We ran PBE on WVSSe3 (P3m1) and found that its electronic DOS in a window of about ±0.2 eV centered on the Fermi energy is 0.179 states/eV per atom, its spin polarization near the Fermi level is -28.57 % and its max. atomic spin moment ms is 1.190 Bohr magnetons.
We ran PBE on NbW3 (Cmmm) and found that its electronic DOS in a window of about ±0.2 eV centered on the Fermi energy is 0.397 states/eV per atom and its ⟨vF⟩ is 7.438 10⁵ m/s.
When NbO6Sr2Ti (P4/mmm) is calculated with LAK, the electronic DOS in a window of about ±0.2 eV centered on the Fermi energy is 0.226 states/eV per atom.
We ran r2SCAN on Heusler Co2FeGe (Fm-3m) (remark: doubtful) and found that its electronic DOS in a window of about ±0.2 eV centered on the Fermi energy is 0.155 states/eV per atom and its spin polarization near the Fermi level is 89.73 %.
When D022 Ni3V is calculated with revTPSS, the electronic DOS in a window of about ±0.2 eV centered on the Fermi energy is 0.683 states/eV per atom and the ⟨vF⟩ is 2.679 10⁵ m/s.
When L12 MnPt3 is calculated with r2SCAN, the electronic DOS in a window of about ±0.2 eV centered on the Fermi energy is 0.698 states/eV per atom, the ⟨vF⟩ is 4.640 10⁵ m/s, the spin polarization near the Fermi level is 21.11 % and the max. atomic spin moment ms is 4.061 Bohr magnetons. When MnPt3 (Pm-3m) is measured, the ordered moment is 3.6 μB (Cu3Au type, for Mn, 77 K, atomically ordered).
When HfWSe5 (I4mm) (at 1 GPa) is calculated with PBEsol, the electronic DOS in a window of about ±0.2 eV centered on the Fermi energy is 0.571 states/eV per atom.
We ran r2SCAN on NiRu (P4/mmm) (at the lattice parameters of RuIr) and found that its electronic DOS in a window of about ±0.2 eV centered on the Fermi energy is 0.783 states/eV per atom, its ⟨vF⟩ is 4.293 10⁵ m/s, its spin polarization near the Fermi level is 3.41 % and its max. atomic spin moment ms is 1.825 Bohr magnetons.
When Co6NbW (P-6m2) (ferromagnetic) is calculated with LDA (remark: doubtful: the smearing may have much effect on the result), the electronic DOS in a window of about ±0.2 eV centered on the Fermi energy is 1.046 states/eV per atom and the max. atomic spin moment ms is 0.002 Bohr magnetons.
We ran PBE on TaNbP2 (Pmm2) and found that its electronic DOS in a window of about ±0.2 eV centered on the Fermi energy is 0.188 states/eV per atom.
When Au2IrPt (P-6m2) is calculated with LDA, the electronic DOS in a window of about ±0.2 eV centered on the Fermi energy is 1.263 states/eV per atom and the ⟨vF⟩ is 3.056 10⁵ m/s.
We ran LDA on CHfMoN (P3m1) and found that its electronic DOS in a window of about ±0.2 eV centered on the Fermi energy is 0.345 states/eV per atom and its ⟨vF⟩ is 4.054 10⁵ m/s.
We ran PBEsol on CuInPd2 (P-6m2) and found that its electronic DOS in a window of about ±0.2 eV centered on the Fermi energy is 0.182 states/eV per atom and its ⟨vF⟩ is 5.191 10⁵ m/s.
We ran PBE on Co2RuSi4Ti (R-3m) and found that its electronic DOS in a window of about ±0.2 eV centered on the Fermi energy is 0.471 states/eV per atom.
When CFe2Ti (Fm-3m) is calculated with PBEsol (remark: doubtful), the electronic DOS in a window of about ±0.2 eV centered on the Fermi energy is 0.082 states/eV per atom.
We ran PBE on NTi (at the lattice parameters of HfN) and found that its electronic DOS in a window of about ±0.2 eV centered on the Fermi energy is 0.574 states/eV per atom, its ⟨vF⟩ is 5.562 10⁵ m/s, its Voigt–Reuss–Hill shear modulus is 91.93 GPa, its Young's modulus (Voigt–Reuss–Hill average) is 212.6 GPa, its C11 is 178.4 GPa and its C12 is 65.30 GPa. Measurements on unstrained NTi (NaCl type, Fm-3m) find a Young's modulus of 390 GPa. Measurements on unstrained NTi (cubic, Fm-3m) find a shear modulus of 192 GPa.
We ran PBEsol on CaCu5-type Co5Y and found that its electronic DOS in a window of about ±0.2 eV centered on the Fermi energy is 1.573 states/eV per atom, its spin polarization near the Fermi level is -76.48 % and its max. atomic spin moment ms is 1.460 Bohr magnetons. In the lab, it shows an ordered moment of 1.74 μB (CaCu5 type, for Co, neutron diffraction).
We ran SCAN on HfIrSi4Ti2 (Pm) ((001) in-plane biaxial strain of +2.4%) and found that its electronic DOS in a window of about ±0.2 eV centered on the Fermi energy is 0.462 states/eV per atom.
We ran r2SCAN on B2NSb (R3m) and found that its electronic DOS in a window of about ±0.2 eV centered on the Fermi energy is 0.176 states/eV per atom and its ⟨vF⟩ is 4.349 10⁵ m/s.
We ran rSCAN on OP2Si2 (I4/mmm) and found that its electronic DOS in a window of about ±0.2 eV centered on the Fermi energy is 0.203 states/eV per atom.
We ran PBEsol on AsBrFe2 (P-6m2) and found that its electronic DOS in a window of about ±0.2 eV centered on the Fermi energy is 1.022 states/eV per atom, its ⟨vF⟩ is 2.160 10⁵ m/s, its spin polarization near the Fermi level is -38.04 % and its max. atomic spin moment ms is 1.943 Bohr magnetons.
When Au3Cu2Pd2Si3 (P2/m) (uniaxially strained by -1.6% along [010]) is calculated with PBEsol, the electronic DOS in a window of about ±0.2 eV centered on the Fermi energy is 0.301 states/eV per atom, the strain energy Es is 0.979 meV atom⁻¹ and the uniaxial stress (tension positive) is -1.406 GPa.
We ran PBEsol on WMo3 (P2/m) (+1.5% biaxial strain in the (001) plane, other dimensions held) and found that its electronic DOS in a window of about ±0.2 eV centered on the Fermi energy is 0.589 states/eV per atom, its strain energy Es is 13.39 meV atom⁻¹ and its avg. in-plane stress (+ = tension) is 9.280 GPa.
When SnSi3C2Ge2 (Pmm2) (+2.4% biaxial strain in the (001) plane) is calculated with rSCAN, the electronic DOS in a window of about ±0.2 eV centered on the Fermi energy is 0.189 states/eV per atom.